{"formula": "Cl-covered Pt(111) at a coverage of 15.0 Cl atoms/nm², starting from the clean surface", "case": "0.80 nm² cell", "xc": "r²SCAN+rVV10", "remark": "a rebuilt layer, which a real surface needn't reach; from a provisional projection; r2SCAN+rVV10's magnetism here may be an artefact", "⟨ICOHP⟩ of Cl–Pt bonds for an added Cl atom bound to 2 Pt with at least one of them over 0.6 Å higher than itself [eV]": -2.61, "Cl–Pt bond order ⟨ICOBI⟩ for added Cl with 2-fold Pt coordination and at least one bonded Pt more than 0.6 Å above it": 0.38}